Computed values

Q: What does r2SCAN meta-GGA give for F_i in intermetallic Ru2Al3 [I4/mmm] (most stable site, F next to 3 Al and 1 Ru, F taken from F2 gas) (remark: not checked against measurements)?
A: The energy of solution ΔE_sol (ZPE not included) is -0.30 eV and the ZPE-corrected solution energy is -0.28 eV.

Q: What does PBE0-D3(BJ) on r2SCAN+rVV10 geometries give for one Xe atom in Si22C22O33H66 supercell representing low-k OSG (SiCOH) with one terminal methyl per Si (at one cell's lowest site, centred 2.01 Å from the nearest atom of the undisturbed glass, closest contact Xe to H 2.94 Å) (remark: not checked against measurements; the glass is a bond-switching model)?
A: The insertion energy (from the gas phase, negative when bound) is -0.15 eV.

Q: What does rev-vdW-DF2 on r2SCAN+rVV10 geometries give for one He atom in amorphous porous organosilicate (SiCOH) with a 2:3 molar ratio of methyl groups to silicon (Si27C18O45H54 structural model) (at one cell's lowest site, centred 2.72 Å from the nearest atom of the undisturbed glass, closest contact He to H 2.75 Å) (remark: not checked against measurements; the glass is a bond-switching model)?
A: The insertion energy (from the gas phase, negative when bound) is -0.04 eV.

Task: estimate the r2SCAN+rVV10 on r2SCAN geometries result for an extra Y atom in hydrogenated amorphous silicon carbonitride (SiCN:H) with 39% H (charge 0, mean over cells' lowest sites) (remark: not checked against measurements; the glass is a bond-switching model; the glass settled further in some cells).
Answer: formation energy with μ_Y = E(bulk Y) -0.25 eV and solution energy relative to a free Y atom -4.58 eV

Task: estimate the DD-PBE0 on r2SCAN geometries result for amorphous SiO2 with one added Rh atom (charge +1, Fermi level at mid-gap, mean over cells' lowest sites) (remark: not checked against measurements; a learned potential made the glass).
Answer: solution energy relative to a free Rh atom -2.07 eV

Task: estimate the PBEsol on r2SCAN geometries result for interstitial Na in a-SiCN:H with 39 at.% H (charge +1, Fermi level at mid-gap, mean over cells' lowest sites) (remark: not checked against measurements; the glass is a bond-switching model; the glass settled further in some cells).
Answer: formation energy with μ_Na = E(bulk Na) -0.32 eV and solution energy relative to a free Na atom -1.48 eV

Task: estimate the PBEsol on r2SCAN geometries result for Ru_P in molybdenum phosphide MoP [P-6m2] (remark: not checked against measurements).
Answer: heat of solution of ruthenium (references: bulk Ru and bulk P) 4.74 eV

Q: What does optB86b-vdW on r2SCAN geometries give for Ge_Si in nickel silicide NiSi [Pnma] (rich limits set by the pure elements or spontaneous vacancies, ignoring other compounds) (remark: not checked against measurements)?
A: The dissolution energy of Ge from bulk Ge (Ni-rich) is -0.55 eV and the dissolution energy of Ge from bulk Ge (Si-rich) is 0.43 eV.

Q: What does r2SCAN meta-GGA give for amorphous La2O3 with one added Mo atom (charge +3, Fermi level at mid-gap, mean over cells' lowest sites) (remark: not checked against measurements; a learned potential made the glass; the glass settled further in some cells)?
A: The formation energy with μ_Mo = E(bulk Mo) is 0.33 eV and the solution energy relative to a free Mo atom is -5.29 eV.

Q: What does r2SCAN meta-GGA give for Fe_Ti in titanium silicide TiSi2 [Fddd] (remark: not checked against measurements)?
A: The heat of solution of iron (references: bulk Fe and bulk Ti) is 2.03 eV.

Task: estimate the optB86b-vdW on r2SCAN geometries result for Cu on V's site in V2N [P-31m] (rich limits set by the pure elements or spontaneous vacancies, ignoring other compounds) (remark: not checked against measurements).
Answer: dissolution energy of Cu from bulk Cu (V-rich) 2.75 eV and dissolution energy of Cu from bulk Cu (N-rich) 1.11 eV

Task: estimate the rev-vdW-DF2 on r2SCAN+rVV10 geometries result for one Ne atom in vitreous Si3N4 (at one cell's lowest site, centred 2.7 Å from the nearest atom of the undisturbed glass, closest contact Ne to N 2.72 Å) (remark: not checked against measurements; a learned potential made the glass).
Answer: insertion energy (from the gas phase, negative when bound) 0.20 eV